We ran r²SCAN+U on Mn(BF4)F (space group C2/c) and found that its shear elastic modulus is 14 GPa and its Young's modulus of elasticity is 35 GPa. When LaMn4Si2 (space group Cmmm) is calculated with GGA-PBEsol, the shear elastic modulus is 116 GPa and the Young's modulus of elasticity is 280 GPa. We ran r²SCAN on tetragonal HoRh₂Ge₂ (space group I4/mmm) and found that its shear elastic modulus is 71 GPa and its Young's modulus of elasticity is 183 GPa. We ran r²SCAN on tetragonal Sr₂AgScO₄ (space group P4/mmm) and found that its shear elastic modulus is 31 GPa and its Young's modulus of elasticity is 83 GPa. We ran r²SCAN+rVV10 on Cd8Zn3PdTe12 (space group P1) and found that its shear elastic modulus is 14 GPa and its Young's modulus of elasticity is 37 GPa. We ran r²SCAN on orthorhombic Li₃Pd₅ (space group Cmmm) and found that its shear elastic modulus is 31 GPa and its Young's modulus of elasticity is 83 GPa. We ran r²SCAN on tetragonal TaMo₆ (space group I4/mmm) and found that its shear elastic modulus is 125 GPa and its Young's modulus of elasticity is 323 GPa. We ran r²SCAN+rVV10 on monoclinic CsAuSnS₃ (space group C2/m) and found that its shear elastic modulus is 7 GPa and its Young's modulus of elasticity is 19 GPa. When rhombohedral Ba₄SrHf₅O₁₅ (space group R-3m) is calculated with r²SCAN, the shear elastic modulus is 108 GPa and the Young's modulus of elasticity is 268 GPa. We ran r²SCAN on monoclinic GdMoO₄F (space group P2₁/c) and found that its shear elastic modulus is 36 GPa and its Young's modulus of elasticity is 96 GPa. We ran r²SCAN on Ba5YO6 (space group C2/m) and found that its shear elastic modulus is 42 GPa and its Young's modulus of elasticity is 107 GPa. We ran r²SCAN on hexagonal NaNi₂Al (space group P6₃/mmc) and found that its shear elastic modulus is 25 GPa and its Young's modulus of elasticity is 65 GPa. We ran r²SCAN+rVV10 on La2PdI2 (space group R-3m) and found that its shear elastic modulus is 10 GPa and its Young's modulus of elasticity is 27 GPa. We ran r²SCAN on orthorhombic Ce₅Zr₃O₁₆ (space group C222) and found that its shear elastic modulus is 52 GPa and its Young's modulus of elasticity is 140 GPa. When titanite-type CaAlSiO₄F is calculated with r²SCAN, the shear elastic modulus is 83 GPa and the Young's modulus of elasticity is 207 GPa. We ran r²SCAN on RbGdO2 (space group R-3m) and found that its shear elastic modulus is 48 GPa and its Young's modulus of elasticity is 120 GPa.